First-principles data

rutile TiO₂ with 1 Ti replaced by Zr in a supercell of 8 formula units (stress-free, space group C2/m) was studied in DD-PBE0 on r²SCAN+rVV10 geometries (remark: not checked against measurements), where its theoretical bandgap equals 3.23 eV.
rutile TiO₂ with 2 Ti replaced by Al and 1 oxygen vacancy in a supercell of 8 formula units (lowest arrangement found, (101) film strained 50% of the way to the lattice of MoO2, space group P1) was studied in DD-PBE0 on r²SCAN+rVV10 geometries (remark: not checked against measurements), where its theoretical bandgap equals 3.82 eV.
Within r²SCAN+rVV10, polar orthorhombic (Pca2_1) ZrO₂, Ge on 6.25% of cation sites, uncompensated O vacancies on 1.56% of O sites (stress-free, one quasi-random Zr30Ge2O63 cell) (remark: not checked against measurements) is found to have a theoretical bandgap (counting any defect levels) of 2.93 eV.
Within HSE06 on r²SCAN+rVV10 geometries, rutile TiO₂ with 1 Ti replaced by Al and 1 by V in a supercell of 8 formula units (lowest arrangement found, stress-free, space group P1) (remark: not checked against measurements) is found to have a theoretical bandgap of 3.01 eV.
wurtzite-type Al₀.₇₅Sc₀.₂₅N with lutetium substituted on 2.08% of the cation sites (stress-free, one quasi-random Al35Sc12LuN48 cell) was studied in HSE06 (remark: this method missed its lab check), where its theoretical bandgap (counting any defect levels) equals 4.81 eV.
Within HSE06, polar orthorhombic (Pca21) HfO₂ with Sc on 6.25% of the cation sites and F on 3.12% of the anion sites (stress-free, one quasi-random Hf30Sc2O62F2 cell) (remark: not checked against measurements) is found to have a theoretical bandgap (counting any defect levels) of 6.08 eV.
Within HSE06, monoclinic (P21/c) Hf0.5Zr0.5O2 with Al on 12.5% of the cation sites and compensating vacancies on 3.12% of the O sites (stress-free, one quasi-random Hf14Zr14Al4O62 cell) (remark: not checked against measurements) is found to have a theoretical bandgap (counting any defect levels) of 5.47 eV.
Within PBEsol, P42/nmc tetragonal ZrO₂, Gd on 6.25% of cation sites, compensating O vacancies on 1.56% of O sites (clamped to the polar phase's (111) plane at +1% biaxial strain, in its own lowest orientation, one quasi-random Zr30Gd2O63 cell) (remark: not checked against measurements; 4f levels left out) is found to have a theoretical bandgap (counting any defect levels) of 3.96 eV.
Within r²SCAN+rVV10, P42/nmc tetragonal ZrO₂, Ni on 3.12% of cation sites, compensating O vacancies on 1.56% of O sites (stress-free, one quasi-random Zr31NiO63 cell) (remark: not checked against measurements) is found to have a theoretical bandgap (counting any defect levels) of 3.03 eV.
Within HSE06 on r²SCAN+rVV10 geometries, Sn-alloyed polar Pca2₁ HfO₂ with Sn on 6.25% of cation sites (stress-free, one quasi-random Hf30Sn2O64 cell) (remark: not checked against measurements) is found to have a theoretical bandgap (counting any defect levels) of 5.58 eV.
Within HSE06 on r²SCAN+rVV10 geometries, beryllium-doped zinc blende Zn₀.₆₇Mg₀.₃₃O, 16.7 at.% on the cation sublattice (stress-free, one quasi-random Zn24Mg16Be8O48 cell) (remark: this method missed its lab check) is found to have a theoretical bandgap (counting any defect levels) of 3.69 eV.
Within HSE06 on r²SCAN+rVV10 geometries, polar orthorhombic (Pca21) ZrO2 with Y on 6.25% of the cation sites, compensating vacancies on 1.56% of the O sites and uncompensated vacancies on 1.56% of the O sites (stress-free, one quasi-random Zr30Y2O62 cell, lowest unconstrained path found for polarization reversal in 32 formula units) is found to have a theoretical bandgap (at the transition state) of 2.17 eV.
polar orthorhombic (Pca21) ZrO2 with Fe on 18.8% of the cation sites and compensating vacancies on 4.69% of the O sites (stress-free, one quasi-random Zr26Fe6O61 cell, uniform polarization reversal with oxygen crossing the cation planes, through Pbcm) was studied in HSE06 on r²SCAN+rVV10 geometries, where its theoretical bandgap (at the transition state) equals 3.33 eV.
ZrO₂ (polar orthorhombic, Pca2_1) co-doped with Y on 3.12% and Ga on 3.12% of cation sites, with charge-compensating vacancies on 1.56% of the O sublattice (stress-free, one quasi-random Zr30YGaO63 cell, uniform polarization reversal with the polar and spacer layers swapping roles) was studied in HSE06 on r²SCAN+rVV10 geometries, where its theoretical bandgap (at the transition state) equals 5.25 eV.
Within LDA, zincblende Al₀.₇₅Sc₀.₂₅N with 4.17% of the cations replaced by Zn and 4.17% of the anions by O (stress-free, one quasi-random Al34Sc12Zn2N46O2 cell) (remark: the same calculation in HSE06 missed its lab check) is found to have a theoretical bandgap (counting any defect levels) of 2.67 eV.
monoclinic (P21/c) Hf0.5Zr0.5O2 with Mg on 3.12% of the cation sites and compensating vacancies on 1.56% of the O sites (clamped to the polar phase's (001) plane at +1% biaxial strain, in its own lowest orientation, one quasi-random Zr16Hf15MgO63 cell) was studied in HSE06 on r²SCAN+rVV10 geometries (remark: not checked against measurements), where its theoretical bandgap (counting any defect levels) equals 5.42 eV.